Calculated properties

Calculations on an In atom (bonded to 5 O; 3.67 Å from the defect) at an O vacancy (charge +2; the missing O was bonded to 1 In, 1 Ga and 1 Zn; nearest metals Ga at 2.3 Å, In at 2.5 Å, Zn at 2.7 Å, Ga at 2.7 Å and Ga at 3.2 Å) in a-InGaZnO4 with HSE06 on r²SCAN geometries (remark: such values missed their lab check, which had only other elements; a learned potential made the glass) yield a quadrupole coupling C_Q of ¹¹⁵In of -128 MHz.